First-principles data

the study of adsorption in BEEF-vdW (on RPBE's structures) predicts that a (0001)-oriented Ti3C2O2 surface (R-3m) (slab: large) has a σ_BEEF-vdW(ΔE_ads(H)) of 0.16 eV.